crystal, symmetry, case, functional, result
rhombohedral TlFeO₃, "R3̄c, rhombohedral", "(101̄0) in-plane biaxial strain of -3%, no out-of-plane cell relaxation", revTPSS, magnetic moment 0.6 μB/atom
monoclinic ordered Cd₀.₆Hg₀.₂Zn₀.₂Se, "Cm, monoclinic", -, PBEsol, bulk modulus 54 GPa